When a N-on-O substitution adjacent to a vacant O site in alpha-aluminum(III) oxide (charge 0, spin 1/2, about C1 symmetry, nucleus: Al with 5 O at 1.87 to 2.04 Å and 1 N at 1.88 Å, 5.76 Å from the atom with the most spin) is calculated with DD-PBE0 on HSE06 geometries, the ²⁷Al quadrupolar coupling constant is -7.33 MHz and the site spin magnetisation (Voronoi-cell integration) is 0.008 electrons.
When the reaction Al(CH3)Cl* → AlCl* + CH3* on W(110) is calculated with RPBE//rev-vdW-DF2 (remark: a bond is so stretched that an adsorbate may be little more than its pieces; the barrier may be far too high, as the path may not begin at the reactant's lowest pose), the Ea from the adsorbed reactant is 0.48 eV.
We ran ωB97M-V without VV10//ωB97X-D3(BJ) on gaseous Y(iPr-fmd) (name: (N,N'-diisopropylformamidinato)yttrium) (remark: not checked against measurements) and found that its mean static electronic polarizability ⟨α⟩ is 36.5 Å3.
We ran r²SCAN ΔSCF on r²SCAN+rVV10 geometries on an N atom (in C6H18N3Zr; bonded to 2 C and Zr; accepting an H bond from N; one of 3 alike) of the adsorbed product of the step N-H* + Zr(NMe2)4 → N-Zr(NMe2)3* + HNMe2 on (0001) face of beta-Si3N4 bearing 6.0 NH2 and 6.0 NH species per square nanometre (coverage 0.67 × 10¹⁴ cm⁻²) (remark: not checked against measurements; the product may have lower forms) and found that its N 1s core-level shift relative to N bonded to 2 C and Zr in gas-phase Zr(NMe2)4 is -1.64 eV, its initial-state contribution to the N 1s core-level shift relative to N bonded to 2 C and Zr in gas-phase Zr(NMe2)4 is -0.80 eV and its final-state (screening) part of the N 1s shift (relative to N bonded to 2 C and Zr in gaseous Zr(NMe2)4) is -0.84 eV.
We ran RPBE on S diffusion along the Σ9 (221)[1-10] STGB in fcc Ag (remark: the same calculation in r2SCAN missed its lab check) and found that its S–V pair migration energy along [1-10] (Ag sites) is 0.21 eV, its S–V pair migration energy along [11-4] (Ag sites) is 0.55 eV and its S interstitial(cy) migration barrier along [1-10] is 0.32 eV.
When the reaction SiH4(g) → SiH3* + H* (dissociative adsorption) at the two atoms of one dimer (bare As and bare As) on clean GaAs(001)-β2(2×4) (the dimer is a top one, 2.55 nm² cell) is calculated with transition-state theory on r²SCAN+rVV10 (remark: this method missed its lab check on barriers; a lower path may exist), the decadic logarithm of the rate per available site in 1/s, from the gas phase over the barrier, at 1 Torr and 400 °C is -9.8, the decadic logarithm of the rate per available site in 1/s, from the gas phase over the barrier, at 1 Torr and 550 °C is -7.3, the decadic logarithm of the rate per available site in 1/s, from the gas phase over the barrier, at 1 Torr and 700 °C is -5.6, the log10 of the surface reaction rate constant in s⁻¹, starting from the adsorbed state, at 400 °C is -3.0, the log10 of the surface reaction rate constant in s⁻¹, starting from the adsorbed state, at 550 °C is -0.2 and the log10 of the surface reaction rate constant in s⁻¹, starting from the adsorbed state, at 700 °C is 1.7.
We ran HSE06 hybrid DFT on a Cl-on-C substitution adjacent to O at an interstitial site in 4H-carborundum in P6_3mc, No. 186 (lowest formation energy configuration for each q) (remark: not checked against measurements) and found that its relaxation volume in charge state +3 with the Fermi level at the valence band maximum is 20.2 Å3, its relaxation volume for q = +3, EF at the CBM is 21.2 Å3, its slope of defect formation energy vs. (001) biaxial tensile strain, charge state +3, Fermi level at VBM is -724 meV/%, its rate of change of the formation energy with uniaxial-stress tensile strain along [100], q = +3, Fermi energy at the valence band edge, lowest value over orientations is -345 meV/% and its max. dE_f/dε over orientations (uniaxial stress ∥ [100], tensile ε > 0, q = +3, EF = E_VBM) is -183 meV/%.
We ran PBE0-D3(BJ)//ωB97X-D3(BJ) on gaseous MnO2⁺ (triplet, cation of: manganese dioxide) (remark: the singlet is spin-contaminated, so the true gap is probably about twice this; a ground state's spin is unsure) and found that its electronic energy difference (singlet minus triplet) is 0.36 eV.
We ran transition-state theory on r²SCAN+rVV10 on the reaction Hf(NMe2)4 → C8H23HfN4* + H* (by C-H scission; Hf(NMe2)4 = tetrakis(dimethylamido)hafnium) at a full inhibitor layer of trimethylamine (bound by NMe3 → C3H8N* + ½ H2; 3.2 per nm²), less one molecule per cell, on bare Ru(0001) (1.57 nm² cell, gas at 10 Pa) (remark: not checked against measurements; with estimated vibrations) and found that its Arrhenius activation energy of the reaction from the adsorbed state at 250 °C is 0.56 eV, its log₁₀ of the Arrhenius prefactor for the surface reaction starting from the adsorbed state, in s⁻¹, at 250 °C is 8.6, its log10(k/s⁻¹) from the adsorbed state at 250 °C is 3.3, its log10 of the back-reaction rate constant in s⁻¹ at 250 °C is 5.2 and its log10 of the probability of reaction per gas-surface collision at 250 °C is -6.5.
We ran rev-vdW-DF2 on As in place of one Si atom in the top plane of the Co/Si-terminated CoSi(100) surface and found that its signed vertical distance of As above the clean slab's top atoms is 0.29 Å, its As off-centering distance is 0.30 Å, its minimum As–Co interatomic distance is 2.38 Å, its minimum As–Si interatomic distance is 2.83 Å, its AIM atomic charge q_As is -0.15 e and its largest shift in a host atom's position is 0.06 Å.
When the SiH overlayer on tetragonal MoSi2(110) (mixed Mo/Si termination) (in-plane cell area 1.25 nm²) is calculated with optB88-vdW//rev-vdW-DF2 (remark: not checked against measurements; at best metastable in rev-vdW-DF2), the mean reaction energy per adsorbate for forming the adlayer from SiH4(g) and H2(g), at 11.2 nm⁻² is -0.44 eV.
When interstitial F in amorphous In-Zn oxide (In:Zn = 1:1) (at a site where it rests at charge -1 as a fluoride ion, with F bonded to Zn at 2.06 Å, In at 2.40 Å, In at 2.46 Å, Fermi level at the conduction band minimum, against ½F2) is calculated with DD-PBE0 (remark: a learned potential made the glass; not checked against measurements; one site in one model), the energy required to form the defect in charge state -1 is -3.09 eV.
We ran r2SCAN meta-GGA on a Zn atom (bonded to 4 O; 2.54 Å from the defect) at an O vacancy (charge +2; the missing O was bonded to 1 In, 1 Ga and 2 Zn; nearest metals Ga at 1.9 Å, In at 2.1 Å, Zn at 2.5 Å, Zn at 2.5 Å and In at 3.7 Å) in amorphous InGaZnO4 (cooled at 3 K/ps) (remark: such values missed their lab check; a learned potential made the glass) and found that its ⁶⁷Zn quadrupolar coupling constant C_Q is 42.4 MHz and its ηQ is 0.52.
We ran CCSD(T)//ωB97X-D3(BJ) on the gas-phase dissociative electron attachment e⁻ + SnMe(SiH3) → SnMe⁻ + SiH3 (remark: not checked against measurements) and found that its 0 K thermochemical threshold energy is 1.25 eV.
We ran r²SCAN+rVV10 on wurtzite AlN with B on 16.7% of the cation sites, with the dopants filling whole columns along c (stress-free, Al40B8N48 cell, uniform polarization reversal through the layered hexagonal structure) (remark: not checked against measurements) and found that its polarization switching barrier is 390.9 meV per formula unit and its reaction energy of polarization switching, E_final − E_initial, without dopant rearrangement is 0.0 meV per formula unit.
When the reaction between adsorbed Al(N(CH3)2)3 and adsorbed TaI5 yielding Al(N(CH3)2)3I and TaI4 adsorbates on aluminum-terminated Al3Ta(110) is calculated with optB88-vdW//rev-vdW-DF2 (remark: the same calculation in rev-vdW-DF2 missed its lab check), the barrier height from the separately adsorbed reactants is 0.94 eV.